Computed values

| crystal | system | theory | remark | lg(r$_{net}$ / s⁻¹) per site, competing pathways excluded, T = 150 °C | lg(r$_{net}$ / s⁻¹) per site, competing pathways excluded, T = 250 °C | lg(r$_{net}$ / s⁻¹) per site, competing pathways excluded, T = 350 °C |
|---|---|---|---|---|---|---|
| amorphous SiO$_{2}$ surface with an OH density of 4.1 nm⁻² | reaction Ru(chd)(CO)3 → Ru(chd)(CO)2* + CO (Ru(chd)(CO)3 = tricarbonyl(1,3-cyclohexadiene)ruthenium) at a full inhibitor layer of acetic acid (bound by AcOH + OH* → C2H3O2* + H2O; 3.4 per nm²), less one molecule per cell,, lateral cell area 1.45 nm², under 10 Pa of gas | transition-state theory on rev-vdW-DF2//r2SCAN+rVV10 | not checked against measurements; one patch of a glass that a learned potential made; the slab has a lower form; with estimated vibrations | -13.2 | -10.7 | -8.9 |